When a C atom (bonded to H, 2 C and Hf; one of 5 alike) of intact adsorbed HfCp(NMe2)3 on bare, unpassivated (110) NiAl (coverage 1.08 per nm²) is calculated with RPBE ΔSCF on r²SCAN+rVV10 geometries (remark: not checked against measurements; the hole is probably overscreened in this small cell; a charge-transfer final state, so the main line may lie higher), the core-level C 1s binding-energy shift (relative to C bonded to H, 2 C and Hf in gaseous HfCp(NMe2)3, after adding the adsorbate-free surface's work function) is 0.19 eV.

When the reactant complex of the gas-phase oxidative addition CoCl2 + N2H4 → Co(NH2)2Cl2 (quartet) is calculated with PW6B95-D3(BJ)//ωB97X-D3(BJ) (remark: not checked against measurements), the enthalpy relative to the separated reactants at 298 K is -118.7 kJ/mol.

We ran r²SCAN+rVV10 on the reaction OH* + tBuOH → OtBu* + H2O (surface group's replacement) on hydroxylated monoclinic HfO<sub>2</sub>(-111), with 2.3 terminal OH and 2.3 bridging OH per nm² (1.31 nm² cell) and found that its calculated pre-reaction bandgap of the thin slab with surface states included is 4.84 eV, its calculated band gap of the thin slab at the transition state (surface states included) is 4.53 eV and its calculated HOMO–LUMO gap of the thin slab after reaction (including surface states, any gaseous by-product removed) is 4.09 eV.

We ran ωB97M-V/SMD//B3LYP-D4 on the reaction of the NH<sub>2</sub>O⁻ anion with Si(OH)<sub>3</sub>–GeH<sub>3</sub> (model compound for SiGe) that cleaves the Si–Ge linkage in water (3 further explicit waters, etchant at 1 mol/L, associative path) (remark: this method missed its lab check) and found that its electronic energy of the post-reaction complex with respect to the separated reactants is -167.3 kJ/mol.

We ran LAK on r²SCAN geometries on an O atom (bonded to 3 In and 1 Zn; 2.94 Å from the defect) at an O vacancy holding one H (charge -1; as H on metal; the missing O was bonded to 1 In, 1 Ga and 2 Zn; nearest metals Zn at 1.6 Å, Ga at 1.7 Å, Zn at 2.0 Å, In at 2.6 Å and Zn at 3.2 Å) in amorphous indium gallium zinc oxide with an atomic ratio of In:Ga:Zn = 4:2:3 (remark: such values missed their lab check; a learned potential made the glass; it may ionize in a larger cell; metals trap two of the electrons, and in HSE06 such forms are almost never as stable as charge +1) and found that its ¹⁷O NMR quadrupolar coupling parameter C_Q is 2.19 MHz.

When the reaction Ni(tmeda)(C2H5)Cl* → Ni(tmeda)(C2H4)Cl* + H* on Ni(111) (tmeda: tetramethylethylenediamine) is calculated with harmonic transition-state theory on RPBE//rev-vdW-DF2, the log10(k<sub>1</sub>/s⁻¹), forward step, T = 200 °C is 6.1, the log10(k<sub>1</sub>/s⁻¹), forward step, T = 300 °C is 7.2, the log10(k<sub>1</sub>/s⁻¹), forward step, T = 400 °C is 8.1 and the base-10 logarithm of the per-site reverse rate constant in s⁻¹ at 300 °C and unit coverages is 6.2.

We ran PBEsol ΔSCF on r²SCAN+rVV10 geometries on a surface O atom (bonded to H and Si, and to Al of the adsorbate; donating an H bond to O; level with the adsorbate-free surface's top heavy atom) beside the adsorbed product of the step O-H* + AlMe3 → O-AlMe2* + CH4 on α-quartz SiO2(10-10) with 7.6 vicinal silanols per nm² (coverage 0.76 per nm²) (remark: its lab check passed, but had no case like this; the product may have lower forms) and found that its BE(O 1s) relative to E<sub>vac</sub> of the surface prior to adsorption (single-line experimental calibration) is 539.15 eV and its oxygen 1s core-electron binding energy shift (ΔCEBE) from the same level in the substrate is 1.07 eV.

We ran harmonic transition-state theory on rev-vdW-DF2 on AlHCl2* → AlCl2* + H* on Co(0001) (remark: this method missed its lab check on barriers; no saddle, as the path falls straight to the products) and found that its base-10 logarithm of the per-site reverse rate constant in s⁻¹ at 300 °C and unit coverages is 7.5 and its log₁₀ of the surface reaction probability per collision from the gas phase at 300 °C is 0.0.

When the reaction SiH3(NiPr2) → SiH3* + NiPr2* (dissociative adsorption) on bare anatase TiO2(101) (1.16 nm² cell) is calculated with transition-state theory on HSE06-D3(BJ)//r²SCAN+rVV10 (remark: r2SCAN+rVV10 missed its lab check on barriers), the log_10 k(100 °C) for barrier crossing by the adsorbed reactant (k in s⁻¹) is 4.2, the log_10 k(200 °C) for barrier crossing by the adsorbed reactant (k in s⁻¹) is 6.0, the log_10 k(300 °C) for barrier crossing by the adsorbed reactant (k in s⁻¹) is 7.1 and the log_10 k(400 °C) for barrier crossing by the adsorbed reactant (k in s⁻¹) is 7.9.

When a substitutional Hf impurity at the Al site next to a substitutional Ca impurity at the Al site in alpha-Al<sub>2</sub>O<sub>3</sub> (charge -1, spin 1/2, about C3 symmetry, nucleus: Ca with 6 O at 2.09 to 2.29 Å, part of the defect, 2.83 Å from the atom with the most spin) is calculated with HSE06, the ⁴³Ca quadrupolar coupling constant C<sub>Q</sub> is -4.04 MHz, the EFG asymmetry parameter η is 0.00, the ∫(ρ↑ − ρ↓) dV over the atom's Voronoi cell is 0.060 electrons, the l = 0 projected spin population in the atom's PAW sphere is 0.003 electrons and the d-orbital spin population in the atom's PAW sphere is 0.047 electrons.

We ran HSE06 on interstitial H (charge 0; as H on metal; nearest metals Zn at 1.7 Å, Ga at 2.5 Å, In at 2.8 Å, Ga at 2.9 Å and In at 2.9 Å) in amorphous In-Ga-Zn oxide (In:Ga:Zn = 3:2:1) (remark: not checked against measurements; a learned potential made the glass) and found that its −U/2 with U = E(q+1) + E(q−1) − 2E(q), positive if this form is never stable, counting only the hydride at -1 is 1.98 eV.

When a substitutional Cr impurity at the Al site in wurtzite AlN (charge 0, spin 3/2, about Cs symmetry, nucleus: Al with 4 N at 1.89 to 1.90 Å, 3.11 Å from the atom with the most spin, mean of 2 alike) is calculated with r²SCAN on HSE06 geometries, the ²⁷Al nuclear quadrupole coupling constant (NQCC) is 2.02 MHz and the ∫(ρ↑ − ρ↓) dV over the atom's Voronoi cell is 0.008 electrons.

When a single Mg adatom on monolayer 1T-PtSe2 is calculated with rev-vdW-DF2 (remark: the same calculation in r2SCAN+rVV10 missed its lab check on barriers), the lowest-barrier direction's hop activation energy is 0.211 eV.

We ran HISS + one-dimensional multiphonon theory with HSE06 coupling on interstitial H in α-quartz GeO<sub>2</sub> (space group P3<sub>1</sub>21, No. 152) (net spin 0 μB at charge +1 and 1 μB at charge 0) (remark: one charge is never the lowest (negative U); the carrier changes its orbital on the way; from an extrapolated curve; other routes probably dominate; such values missed their lab check badly, and real capture can be far faster) and found that its direct non-radiative multiphonon capture cross-section for electrons at 300 K, defect initially in charge state +1 is 3.3e-17 cm².

When the Sb_6 cluster on the clean wurtzite ZnO(10-10) surface (unreacted with the surface) is calculated with rev-vdW-DF2 (remark: the same calculation in r2SCAN+rVV10 missed its lab check; a larger cell may hold a lower, longer shape; the flat form isn't level), the heaped or upright minus flat-lying energy difference is 0.04 eV.

When interstitial F next to a substitutional P impurity at the N site in wurtzite GaN (net spin 0 μB at charge +3 and 1 μB at charge +2, in a metastable form at charge +2) is calculated with r²SCAN + one-dimensional multiphonon theory with HSE06 coupling (remark: it has rearranged away from the named sites; one charge is never the lowest (negative U); from an extrapolated curve; near or past the s-wave limit, so it only shows fast capture; such values missed their lab check badly, and real capture can be far faster), the direct non-radiative multiphonon capture cross-section for electrons at 300 K, defect initially in charge state +3 is 1.8e-12 cm².

When outward diffusion of P at the Si-terminated tetragonal MoSi2(112) surface (1.2 P atoms/nm², from its most stable site up to 2.15 Å deep to that on the surface) is calculated with r²SCAN+rVV10 on rescaled rev-vdW-DF2 geometries (remark: not checked against measurements; a host atom moved far off its site; metastable, as a structure with a displaced host atom lies over 1 eV lower; the saddle leads to a state with a displaced host atom), the overall activation barrier E<sub>a</sub> (not ZPE-corrected) is 0.09 eV.

When an isolated 0.65 nm thick (0001) slab of Os (space group P6<sub>3</sub>/mmc, No. 194) (3 atomic layers, with 7.7 F atoms/nm² adsorbed in an ordered layer on the top face) is calculated with RPBE on rescaled r²SCAN geometries, the DOS(E<sub>F</sub>) normalised by the number of atoms in the conductor is 0.600 states/(eV atom).

We ran PBEsol on HSE06 geometries on Y on Hf's site next to Y on Zr's site in HfZrO4 (space group Pc) (polar orthorhombic phase, Hf and Zr in alternate (001) planes, charge -1, spin 1/2, about C1 symmetry, nucleus: Hf with 7 O at 2.06 to 2.22 Å, 2.12 Å from the atom with the most spin) (remark: this charge is never the stable one; the isotropic part lacks core polarization) and found that its isotropic hyperfine coupling constant of ¹⁷⁷Hf is -14.2 MHz and its axial part (A∥ − A<sub>iso</sub>)/2 of the ¹⁷⁷Hf hyperfine tensor is -0.40 MHz.

When H_i defect in amorphous In-La oxide, cation ratio In:La = 5:1 (mean over sites) is calculated with r²SCAN (remark: a learned potential made the glass; not checked against measurements; the RPA puts such levels lower in energy), the E<sub>CBM</sub> − ε(+1/-1) (hydride only for q = -1) is -1.06 eV.

When V_Si near the SiO<sub>2</sub>/4H-SiC(1-100) interface (5.5 Å into the 4H-SiC from interface 1, at a site bonded to 4 C, Fermi level at the VBM of 4H-SiC, against Si) is calculated with r²SCAN (remark: one site in one model; not checked against measurements), the defect formation energy in charge state -1 is 8.57 eV, the defect formation energy in charge state -2 is 10.68 eV, the defect formation energy in charge state -3 is 13.24 eV and the defect formation energy in charge state -4 is 16.23 eV.

When an O atom (neighbours Zn at 1.93 Å (which has 4 O), Zn at 1.96 Å (4 O), Zn at 1.99 Å (4 O), Zn at 2.28 Å (4 O)) in amorphous oxide of In and Zn in the atomic ratio 1:5 (defect-free, quenched sample 4, 1 eV broadening, energy scale calibrated to ZnO's measured peak) is calculated with LAK with a full core hole on r²SCAN geometries (remark: not checked against measurements; a learned potential made the glass), the O K-edge XANES peak height (absolute cross section, peak 1 of 3) is 1.14 Mb, the σ<sub>peak</sub> (O K-edge, 2nd of 3 peaks) is 0.56 Mb and the σ<sub>abs</sub> at the 3rd of 3 O K-edge peaks is 0.56 Mb.

We ran binary-encounter-Bethe (BEB) theory on G0W0 levels//ωB97X-D3(BJ) on gaseous Si(OEt)2 (name: diethoxosilicon) (remark: not checked against measurements) and found that its σ<sub>ion</sub> (total, electron impact, 70 eV) is 18.2 Å², its σ<sub>ion</sub> (total, electron impact, 100 eV) is 17.8 Å², its σ<sub>ion</sub> (total, electron impact, 200 eV) is 14.3 Å², its σ<sub>ion</sub> (total, electron impact, 500 eV) is 8.45 Å² and its σ<sub>ion</sub> (total, electron impact, 1000 eV) is 5.13 Å².

We ran r²SCAN molecular dynamics on one impact of a neutral 15 eV Ar atom on rearranged form of amorphous Si3N4 with F and NH (incident along the normal, aimed at a point 0.1 Å from the highest Si atom, on a line that passes 0.69 Å from F 0.6 Å above the top and 0.10 Å from Si 0.8 Å below the top, slab at 0 K, depths below the host's highest atom, negative above it) (remark: one trajectory, not a mean; a learned potential made the glass) and found that its r(projectile–nearest atom) at t = 1.3 fs is 3.23 Å, its r(projectile–nearest atom) at t = 8.8 fs is 2.61 Å, its r(projectile–nearest atom) at t = 16.3 fs is 2.04 Å, its r(projectile–nearest atom) at t = 23.8 fs is 1.74 Å, its r(projectile–nearest atom) at t = 25.3 fs is 1.75 Å and its r(projectile–nearest atom) at t = 38.8 fs is 2.50 Å.